Relaxed structures from a DFT study of Ti on Si's site at the Si core of the 30° Shockley partial in SiC (F-43m)

They can include metastable forms and reference structures, such as a clean host or a free molecule. Learned potentials proposed many of the starting structures, and made any amorphous part.

The defect in the dipole's cell (C288Si287Ti, charge -2), relaxed in r2SCAN:
576
Lattice="16.4965 -15.1155 0.7512 15.6266 15.1155 -0.6638 0 0 12.3218" pbc="T T T"
C 9.607 7.227 -0.275
Si 20.336 5.345 -0.169
C 20.32 7.225 -0.174
Si 11.399 7.853 -0.192
Si 22.089 7.859 -0.227
C 11.419 9.751 -0.173
Si 13.269 2.823 -0.093
C 13.221 4.709 -0.147
C 18.57 4.713 -0.129
Si 14.999 5.335 -0.126
C 14.985 7.223 -0.137
Si 16.763 7.848 -0.132
C 16.769 9.736 -0.106
Si 13.215 10.368 -0.113
Si 18.545 10.36 -0.123
C 18.567 12.246 -0.07
Si 11.667 0.298 0.044
C 13.264 12.259 -0.045
Si 15.064 12.9 -0.022
C 9.973 -0.366 0.118
C 13.5 -2.838 0.17
Si 9.99 -2.252 0.233
Si 20.628 -2.192 0.177
C 22.512 -5.345 0.315
C 24.298 -2.788 0.325
Si 8.252 -4.815 0.371
Si 24.3 -4.696 0.383
C 8.272 -2.995 0.365
C 6.461 -5.393 0.455
Si 4.705 -2.236 0.55
Si 26.11 -2.196 0.601
C 4.735 -0.34 0.661
Si 3.049 0.317 0.746
C 26.194 -0.34 0.777
C 31.694 -0.32 0.833
Si 29.935 0.316 0.892
C 3.237 2.208 0.917
Si 5.061 2.819 0.978
Si 26.525 2.896 1.143
C 5.099 4.711 1.061
C 26.543 4.77 1.171
Si 6.908 5.317 1.19
Si 8.709 7.868 1.24
C 7.368 -0.502 1.265
C 8.785 2.144 1.319
C 24.75 2.346 1.256
C 10.524 4.7 1.326
Si 22.992 5.386 1.287
C 22.982 7.254 1.297
Si 10.569 2.807 1.385
Si 21.266 2.843 1.398
C 15.901 4.709 1.422
C 21.233 4.728 1.363
Si 12.314 5.33 1.377
Si 17.675 5.335 1.412
C 12.302 7.224 1.36
C 17.655 7.222 1.404
Si 14.091 7.848 1.401
Si 19.43 7.847 1.378
C 14.103 9.74 1.427
C 19.428 9.729 1.399
Si 15.889 10.367 1.444
C 23.092 -0.309 1.51
Si 19.596 0.315 1.547
Si 24.736 0.52 1.544
C 14.178 2.193 1.47
C 19.512 2.203 1.46
Si 15.95 2.82 1.47
C 15.929 12.26 1.507
Si 17.717 12.893 1.497
C 12.524 -0.327 1.621
C 17.842 -0.321 1.58
Si 9.004 0.268 1.574
Si 14.281 0.306 1.583
C 14.404 -12.902 1.697
Si 16.187 -12.271 1.675
C 16.233 -10.382 1.735
Si 18.02 -9.755 1.746
Si 16.222 -4.72 1.743
C 16.172 -2.836 1.691
Si 12.613 -2.211 1.71
Si 17.943 -2.207 1.684
Si 12.693 -9.735 1.785
C 12.691 -7.856 1.802
C 18.032 -7.866 1.769
Si 14.467 -7.23 1.771
Si 19.822 -7.241 1.803
C 19.81 -5.35 1.783
C 14.446 -5.348 1.758
Si 10.89 -4.734 1.821
Si 21.597 -4.718 1.828
C 10.855 -2.854 1.785
C 21.554 -2.827 1.763
Si 7.36 -2.303 1.845
Si 23.332 -2.172 1.786
C 23.415 -7.889 1.919
Si 9.135 -7.247 1.9
C 9.123 -5.379 1.914
C 25.216 -5.334 1.961
Si 5.575 -4.765 2.01
C 5.588 -2.894 2.039
Si 27.018 -4.721 2.106
Si 5.798 0.273 2.117
C 27.047 -2.804 2.178
Si 28.886 -2.214 2.254
C 2.189 -0.327 2.279
Si 0.441 0.315 2.326
C 29.097 -0.344 2.405
Ti 27.18 0.263 2.506
C 5.988 2.151 2.51
C 27.383 2.29 2.675
Si 25.66 5.387 2.738
Si 7.818 2.744 2.783
Si 23.884 2.945 2.825
C 7.813 4.662 2.764
C 23.876 4.797 2.816
Si 9.605 5.319 2.839
C 9.607 7.226 2.806
C 22.158 2.226 2.939
C 13.218 4.706 2.933
Si 20.338 5.348 2.911
C 14.986 7.223 2.943
C 20.322 7.229 2.906
Si 16.765 7.85 2.948
Si 11.399 7.854 2.886
Si 22.092 7.866 2.853
C 11.417 9.753 2.905
Si 22.204 0.334 3.041
C 11.481 2.182 2.967
C 16.853 2.196 3.02
Si 13.263 2.817 2.989
Si 18.613 2.829 2.996
C 18.572 4.714 2.951
Si 14.998 5.333 2.954
C 16.775 9.74 2.973
Si 13.212 10.37 2.97
Si 18.556 10.365 2.956
C 13.255 12.261 3.043
C 18.599 12.257 3.008
C 15.19 -0.323 3.128
C 20.477 -0.313 3.114
Si 11.585 0.301 3.136
Si 16.941 0.31 3.108
Si 15.052 12.899 3.062
C 17.06 -12.905 3.204
Si 18.857 -12.275 3.216
C 13.511 -2.843 3.249
C 18.852 -2.836 3.249
Si 15.271 -2.206 3.219
C 9.791 -0.345 3.218
Si 13.532 -12.259 3.261
C 13.574 -10.368 3.309
C 18.906 -10.386 3.287
Si 20.702 -9.764 3.341
Si 15.35 -9.744 3.285
C 15.357 -7.859 3.307
Si 17.136 -7.232 3.306
C 11.785 -5.359 3.346
C 17.121 -5.349 3.292
Si 13.552 -4.722 3.299
Si 18.9 -4.72 3.306
Si 9.945 -2.219 3.318
Si 20.622 -2.196 3.263
C 10.03 -7.865 3.414
C 20.721 -7.87 3.357
Si 11.802 -7.233 3.355
Si 22.514 -7.242 3.431
C 22.518 -5.336 3.396
C 24.32 -2.763 3.41
C 6.454 -5.375 3.536
Si 8.217 -4.734 3.457
Si 24.309 -4.687 3.465
C 8.178 -2.818 3.457
Si 4.767 -2.244 3.625
C 4.947 -0.352 3.717
Si 26.152 -2.209 3.755
Si 3.148 0.302 3.808
C 31.658 -0.32 3.935
Si 29.904 0.322 3.985
Si 24.771 0.521 3.988
C 3.261 2.197 3.991
Si 5.076 2.809 4.051
C 5.105 4.706 4.133
C 26.333 -0.379 4.21
Si 26.534 2.912 4.237
C 24.776 2.338 4.344
C 26.544 4.781 4.265
Si 6.91 5.316 4.266
Si 8.709 7.867 4.32
C 8.75 2.125 4.419
C 10.516 4.69 4.409
C 21.231 4.729 4.444
Si 22.989 5.389 4.375
C 12.3 7.221 4.439
C 22.981 7.256 4.377
C 14.18 2.193 4.548
C 19.508 2.204 4.542
Si 10.555 2.792 4.473
Si 15.952 2.82 4.549
Si 21.261 2.845 4.483
C 15.901 4.708 4.502
Si 12.311 5.325 4.458
Si 17.675 5.334 4.492
C 17.655 7.221 4.484
Si 14.09 7.845 4.48
Si 19.429 7.845 4.459
C 14.104 9.738 4.506
C 19.426 9.726 4.483
Si 15.89 10.366 4.522
C 23.179 -0.272 4.581
Si 14.285 0.305 4.645
Si 19.584 0.316 4.638
C 15.933 12.258 4.58
Si 17.721 12.894 4.568
C 12.531 -0.33 4.669
C 17.834 -0.321 4.666
C 14.398 -12.899 4.78
Si 16.182 -12.269 4.757
C 16.231 -10.38 4.816
Si 18.019 -9.751 4.827
C 18.033 -7.862 4.85
C 14.446 -5.347 4.841
Si 16.222 -4.72 4.825
C 10.856 -2.859 4.84
C 16.171 -2.836 4.774
C 21.57 -2.812 4.842
Si 12.613 -2.214 4.778
Si 17.94 -2.207 4.767
Si 8.933 0.26 4.825
Si 12.694 -9.731 4.866
C 12.691 -7.853 4.886
Si 14.468 -7.229 4.853
Si 19.824 -7.237 4.884
C 19.815 -5.344 4.863
Si 10.891 -4.737 4.888
Si 21.604 -4.708 4.909
Si 23.356 -2.145 4.871
C 23.416 -7.889 4.997
Si 9.135 -7.248 4.962
C 9.124 -5.383 4.959
C 25.218 -5.335 5.043
Si 5.571 -4.771 5.103
Si 7.337 -2.297 5.106
Si 27.025 -4.74 5.197
C 5.575 -2.903 5.152
C 27.066 -2.852 5.285
Si 28.874 -2.215 5.348
C 2.204 -0.325 5.323
Si 0.453 0.315 5.384
Si 5.721 0.29 5.37
C 29.003 -0.315 5.52
Si 27.248 0.338 5.647
C 5.955 2.175 5.608
C 7.339 -0.491 5.684
C 27.375 2.233 5.746
C 7.807 4.67 5.846
Si 25.652 5.395 5.82
Si 7.798 2.759 5.873
Si 23.889 2.906 5.898
C 23.878 4.779 5.893
Si 9.603 5.32 5.92
C 9.608 7.226 5.886
Si 22.089 7.858 5.934
C 11.498 2.183 6.045
C 22.156 2.226 6.015
C 13.221 4.709 6.013
C 18.57 4.713 6.033
Si 15 5.334 6.034
Si 20.336 5.345 5.993
C 14.985 7.222 6.023
C 20.32 7.225 5.987
Si 11.402 7.848 5.969
Si 16.763 7.848 6.029
C 11.425 9.74 5.989
Si 13.217 10.367 6.049
Si 18.546 10.36 6.037
Si 22.25 0.344 6.1
C 16.851 2.195 6.102
Si 13.27 2.823 6.067
Si 18.612 2.828 6.078
C 16.77 9.735 6.054
C 18.568 12.245 6.09
C 13.269 12.259 6.12
Si 15.067 12.896 6.14
C 15.173 -0.322 6.211
C 20.5 -0.306 6.178
Si 11.668 0.298 6.205
Si 16.932 0.309 6.191
C 17.065 -12.905 6.279
Si 13.527 -12.265 6.342
Si 18.862 -12.276 6.291
C 13.5 -2.838 6.331
C 18.855 -2.834 6.327
Si 15.264 -2.205 6.3
Si 20.627 -2.189 6.339
C 9.974 -0.367 6.279
C 13.567 -10.376 6.39
C 18.908 -10.386 6.362
Si 20.705 -9.767 6.418
Si 15.347 -9.748 6.366
C 15.355 -7.863 6.388
C 20.722 -7.872 6.436
Si 11.797 -7.228 6.436
Si 17.136 -7.233 6.387
C 11.776 -5.351 6.428
C 17.122 -5.349 6.372
Si 13.547 -4.719 6.38
Si 18.901 -4.718 6.386
Si 9.99 -2.252 6.394
C 10.02 -7.849 6.498
Si 22.515 -7.241 6.51
C 22.52 -5.335 6.476
Si 8.252 -4.815 6.532
Si 24.312 -4.682 6.545
C 8.272 -2.995 6.526
C 24.322 -2.758 6.489
C 6.461 -5.393 6.616
Si 4.705 -2.236 6.71
Si 26.149 -2.173 6.81
C 4.736 -0.34 6.821
Si 3.05 0.318 6.906
C 31.687 -0.323 7.004
C 26.311 -0.285 7.146
Si 29.933 0.317 7.057
C 3.238 2.208 7.078
Si 5.061 2.82 7.139
C 5.1 4.712 7.222
Si 26.521 2.898 7.307
C 26.543 4.769 7.337
C 7.368 -0.502 7.425
C 24.751 2.347 7.42
Si 6.908 5.317 7.35
Si 8.71 7.868 7.4
C 8.785 2.143 7.48
Si 10.569 2.806 7.546
C 10.524 4.699 7.487
C 21.232 4.727 7.525
Si 12.315 5.328 7.539
Si 22.991 5.386 7.45
C 12.303 7.22 7.522
C 22.981 7.255 7.458
Si 19.43 7.847 7.539
C 23.087 -0.311 7.646
C 14.178 2.193 7.632
C 19.513 2.203 7.623
Si 15.95 2.82 7.631
Si 21.267 2.842 7.562
C 15.901 4.709 7.583
Si 17.675 5.335 7.573
C 17.655 7.221 7.565
Si 14.091 7.846 7.562
C 14.105 9.739 7.589
C 19.428 9.729 7.56
Si 15.89 10.365 7.605
C 17.843 -0.32 7.743
Si 9.004 0.268 7.735
Si 14.281 0.306 7.744
Si 19.599 0.315 7.71
C 15.933 12.257 7.668
Si 17.72 12.892 7.658
Si 16.187 -12.271 7.836
Si 17.943 -2.206 7.846
C 12.524 -0.327 7.783
Si 24.727 0.526 7.761
C 14.404 -12.903 7.857
C 16.232 -10.382 7.896
Si 18.02 -9.755 7.907
Si 12.69 -9.735 7.945
C 18.033 -7.866 7.93
Si 14.467 -7.23 7.931
C 14.446 -5.349 7.919
C 19.811 -5.349 7.943
Si 16.222 -4.72 7.903
C 10.855 -2.854 7.946
C 16.172 -2.836 7.852
C 21.556 -2.826 7.922
Si 12.613 -2.211 7.872
Si 23.333 -2.164 7.943
C 12.69 -7.856 7.963
Si 19.822 -7.24 7.964
Si 10.889 -4.734 7.982
Si 21.599 -4.716 7.989
Si 7.36 -2.303 8.006
C 23.416 -7.888 8.079
Si 9.134 -7.245 8.063
C 9.122 -5.378 8.075
C 25.219 -5.334 8.122
Si 5.575 -4.765 8.171
C 5.588 -2.894 8.2
Si 27.026 -4.734 8.267
C 27.067 -2.84 8.34
Si 5.799 0.273 8.277
Si 28.883 -2.22 8.419
C 2.191 -0.328 8.439
Si 0.445 0.314 8.487
C 29.038 -0.323 8.573
Si 27.305 0.325 8.663
C 5.989 2.151 8.67
C 27.382 2.227 8.812
Si 7.818 2.744 8.943
C 7.813 4.661 8.925
Si 25.658 5.387 8.898
Si 23.888 2.944 8.989
C 23.875 4.798 8.979
Si 9.605 5.318 8.999
C 9.607 7.224 8.966
Si 11.401 7.85 9.048
Si 22.091 7.867 9.014
C 11.481 2.182 9.128
C 22.163 2.223 9.101
C 13.218 4.705 9.095
C 18.571 4.714 9.112
Si 14.998 5.333 9.116
Si 20.337 5.347 9.072
C 14.986 7.222 9.105
C 20.321 7.229 9.068
Si 16.765 7.849 9.11
C 11.42 9.744 9.066
C 16.776 9.739 9.134
Si 13.213 10.367 9.13
Si 18.556 10.365 9.118
Si 22.222 0.329 9.2
C 16.854 2.196 9.182
Si 13.263 2.817 9.15
Si 18.614 2.829 9.157
C 13.259 12.26 9.203
C 18.6 12.257 9.169
Si 15.056 12.895 9.223
C 15.19 -0.323 9.289
C 20.486 -0.313 9.276
Si 11.585 0.301 9.297
Si 16.942 0.31 9.269
C 17.061 -12.906 9.365
Si 13.531 -12.264 9.417
Si 18.858 -12.275 9.377
C 18.906 -10.386 9.448
Si 15.347 -9.748 9.446
C 13.511 -2.842 9.411
C 18.853 -2.836 9.409
Si 15.271 -2.206 9.38
Si 20.624 -2.197 9.423
C 9.79 -0.345 9.379
C 13.568 -10.376 9.469
Si 20.703 -9.764 9.502
C 15.354 -7.863 9.468
C 20.721 -7.869 9.518
Si 11.802 -7.233 9.516
Si 17.135 -7.234 9.467
C 11.785 -5.359 9.507
C 17.12 -5.35 9.452
Si 13.552 -4.722 9.46
Si 18.9 -4.72 9.466
Si 9.945 -2.219 9.48
C 10.03 -7.865 9.576
Si 22.515 -7.24 9.591
C 22.52 -5.334 9.556
Si 8.216 -4.734 9.618
Si 24.313 -4.681 9.624
C 8.178 -2.817 9.618
C 24.329 -2.753 9.565
C 6.454 -5.374 9.697
Si 4.767 -2.245 9.786
Si 26.177 -2.189 9.875
C 4.949 -0.352 9.877
Si 3.15 0.302 9.968
C 31.66 -0.325 10.089
Si 29.912 0.315 10.145
Si 24.776 0.519 10.123
C 26.429 -0.321 10.175
C 3.262 2.196 10.151
Si 5.076 2.809 10.212
C 5.105 4.706 10.294
Si 26.538 2.901 10.388
C 26.55 4.771 10.416
Si 6.91 5.315 10.427
C 24.782 2.338 10.506
Si 22.989 5.389 10.535
C 22.98 7.257 10.538
Si 8.708 7.866 10.479
C 8.75 2.125 10.58
Si 10.555 2.792 10.634
Si 21.264 2.842 10.643
C 10.516 4.69 10.57
C 21.231 4.728 10.605
Si 12.311 5.325 10.62
C 12.3 7.221 10.602
C 17.655 7.221 10.645
Si 14.09 7.845 10.642
Si 19.429 7.846 10.62
C 19.426 9.727 10.644
C 14.18 2.193 10.709
C 19.51 2.203 10.703
Si 15.952 2.82 10.71
C 15.901 4.708 10.663
Si 17.675 5.334 10.653
C 14.104 9.738 10.667
Si 15.89 10.365 10.684
C 15.934 12.257 10.742
Si 17.722 12.894 10.729
C 12.531 -0.33 10.83
C 17.838 -0.321 10.828
C 23.198 -0.28 10.76
Si 14.285 0.305 10.806
Si 19.59 0.315 10.799
C 14.397 -12.904 10.937
Si 16.182 -12.27 10.916
C 16.172 -2.837 10.935
Si 12.613 -2.214 10.939
Si 17.941 -2.207 10.928
C 16.229 -10.381 10.976
Si 18.018 -9.752 10.988
Si 12.694 -9.733 11.027
C 12.692 -7.855 11.046
C 18.032 -7.864 11.01
Si 14.467 -7.23 11.013
Si 19.822 -7.238 11.045
C 14.446 -5.348 11.002
C 19.813 -5.346 11.024
Si 10.891 -4.737 11.049
Si 16.222 -4.721 10.985
C 10.856 -2.859 11.001
C 21.569 -2.816 11
Si 23.356 -2.153 11.03
Si 8.933 0.26 10.986
Si 9.134 -7.248 11.123
C 9.124 -5.382 11.12
Si 21.603 -4.711 11.069
C 23.415 -7.891 11.158
C 25.215 -5.338 11.202
Si 5.571 -4.77 11.264
Si 27.02 -4.739 11.348
C 5.575 -2.903 11.314
Si 7.337 -2.296 11.268
C 27.056 -2.85 11.423
Si 28.871 -2.216 11.505
C 2.207 -0.325 11.481
Si 0.457 0.315 11.54
Si 5.721 0.29 11.532
C 29.009 -0.32 11.671
Si 27.248 0.324 11.732
C 7.339 -0.491 11.846
C 5.955 2.175 11.769
C 27.379 2.223 11.897
Si 7.798 2.759 12.034
C 7.807 4.67 12.007
Si 25.654 5.391 11.975
Si 23.892 2.907 12.053
C 23.879 4.779 12.052
Si 9.603 5.321 12.081
C 11.498 2.183 12.206
C 22.16 2.225 12.176
Si 18.612 2.828 12.238
C 20.506 -0.308 12.343
Si 22.257 0.342 12.266
C 16.851 2.195 12.263
C 17.065 -12.905 12.438
C 15.173 -0.322 12.371
Si 16.932 0.309 12.351
Si 13.528 -12.269 12.502
Si 18.861 -12.276 12.451
C 18.907 -10.387 12.522
Si 15.347 -9.749 12.528
C 15.355 -7.863 12.548
Si 17.136 -7.234 12.548
C 17.122 -5.35 12.533
Si 13.547 -4.719 12.541
Si 18.901 -4.719 12.547
C 18.856 -2.834 12.488
Si 15.264 -2.205 12.461
C 13.567 -10.379 12.55
Si 20.704 -9.769 12.579
C 20.72 -7.875 12.597
Si 11.797 -7.229 12.597
C 11.776 -5.352 12.589
C 10.022 -7.852 12.655
Si 22.511 -7.247 12.671
